DFT results

Crystal & Space group & Method & Result \\
\hline
Zn3Al2Se6 & R3 & r²SCAN & elastic constant (C11) 77.9 GPa; elastic constant (C12) 30.3 GPa; elastic constant (C13) 23.9 GPa; elastic constant (C33) 107 GPa; elastic constant (C44) 23.3 GPa; elastic constant (C14) 0.1 GPa \\
Na2CdSnS4 & No. 82 & r2SCAN+rVV10 and r2SCAN & elastic constant (C11) 61.3 GPa; elastic constant (C12) 29.2 GPa; elastic constant (C13) 29.8 GPa; elastic constant (C33) 23.2 GPa; elastic constant (C44) 15.4 GPa; elastic constant (C66) 2.2 GPa \\